PBEsol ΔSCF on r2SCAN+rVV10 geometries run on pristine Cu(111), surface Cu atom (bonded to 9 Cu, and to 2 F of the adsorbate; 0.1 Å above the adsorbate-free surface's top heavy atom) beside reacted F2 (split into 2 × F (on Cu)), 1.14 nm⁻² coverage (remark: its lab check passed, but had no case like this; other products may be lower) finished: Cu 2p3/2 core-level binding energy relative to EF (calibrated against one experimental peak) = 932.17 eV, Cu 2p3/2 binding energy shift relative to the substrate peak = -0.64 eV